formula, symmetry, system, method, remark, result
ordered SnS₁.₅Se₀.₅, "C2/m, No. 12", -, r2SCAN, -, calculated lowest direct bandgap 1.509 eV
Cl1 Cs2 P1 Ti1, "P6̄m2, No. 187", -, PBEsol, -, a 4.252 angstrom; lattice parameter c 11.42 angstrom; volumetric mass density 3.529 g/cm3; mean nearest-neighbour (NN) spacing 2.985 angstrom; closest atom–atom distance 2.455 angstrom
As1 In8 Mg4 Sb3, "Cm, No. 8", -, PBEsol, -, mean interatomic distance between antimony and its 7 nearest neighbouring atoms 3.082 angstrom; mean interatomic distance between arsenic and its 7 nearest neighbouring atoms 2.868 angstrom
ordered Ta₀.₅Nb₀.₅N, "P6̄m2, No. 187", -, PET-OMat-S (machine-learned potential), -, Voigt–Reuss–Hill shear modulus 178.1 GPa; Young's modulus (Voigt–Reuss–Hill average) 454.6 GPa; C11 565.3 GPa; C12 238.4 GPa; C13 207.1 GPa; C33 609.4 GPa
C1 Ge3, "P6̄m2, No. 187", -, PBE, -, a 3.652 angstrom; lattice parameter c 12.51 angstrom; volumetric mass density 5.286 g/cm3; mean nearest-neighbour (NN) spacing 2.134 angstrom; closest atom–atom distance 1.584 angstrom
Mo4SeS3Te4, -, sheet, PBEsol, -, mean nearest-neighbour (NN) spacing 2.515 angstrom; height difference Δz between the highest and lowest atoms 3.536 angstrom; a 6.659 angstrom; mean interatomic distance between sulfur and its 3 nearest neighbouring atoms 2.409 angstrom; mean interatomic distance between selenium and its 3 nearest neighbouring atoms 2.540 angstrom
Al2 La1 O6 Sc1, "Imm2, No. 44", "(100)-oriented surface, 8.0 Å film", PBE, -, calculated lowest direct bandgap 2.997 eV
orthorhombic ruthenium diboride, -, "(100)-oriented surface, 4.3 Å film", PBEsol, -, E_surf 3.1 J/m^2
Cd3 Se1 Te2, "P31m, No. 157", -, PBE+D3(BJ), -, formation energy from the elements -0.5 eV atom⁻¹
Sn5C4Ge, Cm, "neutral Sn vacancy (site 5 of 5), 30-atom cell, from the pure elements", r2SCAN+rVV10, -, defect formation enthalpy ΔH_f 5.2 eV
La2IrAgSb2, R3m, -, PBE, -, a 4.758 angstrom; lattice parameter c 25.69 angstrom; volumetric mass density 8.124 g/cm3; mean nearest-neighbour (NN) spacing 2.825 angstrom; closest atom–atom distance 2.665 angstrom
In2 N1 P1, "P3m1, No. 156", "(112̄0)-oriented surface, 7.8 Å film", PBE, -, E_surf 0.4 J/m^2
SnGeSSe, Pm, "sheet, 1 layer", LDA, doubtful, ionization potential 4.8 eV
Co3 Fe3 Ni2 Pd1, "P31m, No. 157", -, MACE-MPA-0 (machine-learned potential), -, formation energy from the elements 0.0 eV atom⁻¹
ordered AlSb₀.₇₅P₀.₂₅, "P4̄3m, No. 215", "neutral Sb interstitial, 32-atom cell", LDA, doubtful, cell spin magnetic moment 0.247 μ_B; largest on-site spin moment 0.031 μ_B
2H-WTe2, P63/mmc, "sheet, 2 layers", PBE, -, conduction band minimum below the vacuum level 3.6 eV
silver(I) perrhenate scheelite, -, "(001)-oriented surface, 14.5 Å film", HSEsol, -, calculated band gap 3.9 eV
Ga2TeSe, P3m1, "sheet, 1 layer", PBE+D3(BJ), doubtful, conduction band minimum below the vacuum level 3.8 eV
V3CN2, P-3m1, "neutral V vacancy (next to 6 N), 24-atom cell, from the pure elements", PBEsol, doubtful: it includes the strain energy of another functional's geometry, defect formation enthalpy ΔH_f 2.1 eV
Pt1 Se8 Sn3, "P2/m, No. 10", "Nb dopant on a Sn site (site 3 of 3), 1 in 6", PBE+D3(BJ), -, "a 6.627 angstrom; unit-cell parameter b 3.831 angstrom; lattice parameter c 11.12 angstrom; doped-site bond distance d_avg, averaged over the 6 nearest neighbours 2.602 angstrom; change in cell volume per atom -2.051 %"
Ca1 Si2 Zr1, -, "thin (010)-oriented layer, about 8 Å thick (on the ordered crystal's own axes), with Ba for the outermost Ca", PBE, doubtful, density of states at the Fermi energy 0.715 states/eV per atom
diantimony tritelluride, -, "neutral Sb-on-Te antisite (3-fold site) in a sheet, under -2% of biaxial strain in its plane, 45-atom cell", PW91, -, work function φ 4.9 eV
ScAlN2, P-4m2, -, PBEsol, -, Γ-point frequency of the computational cell's topmost phonon branch 660.9 1/cm; enthalpy of mixing ΔH_mix from the F4̄3m end members AlN and ScN 100.8 meV/atom
Se1 Te1 W1, "P3̄m1, No. 164", "atomically thin sheet, 1 layer", PBE, doubtful, ionization potential 4.6 eV